We ran HSE06 on UTe2Br2 in C2/m and found that its theoretical minimum vertical gap between the valence and conduction bands is 1.04 eV.
When Ca2Bi10O17 in P1 is calculated with r2SCAN+rVV10, the elastic stiffness C11 is 99.3 GPa, the elastic stiffness C12 is 21.9 GPa, the elastic stiffness C13 is 19.2 GPa, the elastic stiffness C22 is 114 GPa, the elastic stiffness C23 is 20.2 GPa and the elastic stiffness C33 is 58.4 GPa.
We ran r2SCAN+rVV10 on C14S4F8 in P21/c and found that its electron occupation of the 2p subshell per carbon atom is 2.3, its centroid of the occupied C 2p PDOS (E_VBM = 0) is -6.36 eV, its electron occupation of the 3p subshell per sulfur atom is 3.8, its centroid of the occupied S 3p PDOS (E_VBM = 0) is -3.82 eV, its electron occupation of the 2p subshell per fluorine atom is 5.1 and its centroid of the occupied F 2p PDOS (E_VBM = 0) is -7.15 eV.
We ran r2SCAN+U on lanthanum chromate(V) in I41/amd and found that its ΔE to next VB (same spin) is 2.23 eV.